{"formula": "RhIr", "sg": "C2/m", "xc": "r2SCAN", "Fermi-level density of states [per eV per atom]": 1.27}